{"formula": "SrAg₃GaSe₄", "sg": "#12", "xc": "r²SCAN", "net moment [μB/atom]": 0.00}
{"formula": "WSi₂O₇", "sg": "#4", "xc": "r2SCAN+rVV10", "net moment [μB/atom]": 0.00}
{"formula": "Y₃Cu₄", "sg": "#71", "xc": "r²SCAN", "net moment [μB/atom]": 0.00}
{"formula": "Na₂FeMoO₄", "sg": "#10", "xc": "r2SCAN+U", "net moment [μB/atom]": 0.00}